Calculated properties

According to r²SCAN on r²SCAN+rVV10 geometries, an N atom (bonded to 2 C and Ti, and to Zn of the surface) of intact adsorbed Ti(NMe2)4 on clean amorphous InGaZnO₄ surface (0.86 nm⁻² coverage) (remark: one small patch, and a learned potential made the glass; at best metastable, as a reacted form is lower) has a net Bader charge of the nitrogen atom in the ground state of -1.24 e, a net Bader charge of the core-ionized nitrogen atom, core-hole charge included of -1.20 e and an increase in the adsorbate's Bader electron population with the core hole (an overestimate of the charge transfer) of 0.23.